Calculated properties

- (101)-oriented α-cristobalite SiO₂ with a single-silanol surface concentration of 4.9 × 10¹⁴ cm⁻², O atom (in C9H24HfN3O3; bonded to 2 O) of the adsorbed product of the step O-Hf(NEtMe)3* + O3 → O-Hf(NEtMe)2(NMeCHMe-OOOH)* (earlier: Hf(NEtMe)4 binds at O-H and loses NEtMe as HNEtMe), θ = 0.61 nm⁻²: r²SCAN+rVV10 (remark: the product may have lower forms) min. O-O bond distance 1.39 Å, longest O-O bond distance 1.50 Å, vertical distance above the highest heavy atom of the adsorbate-free surface 2.6 Å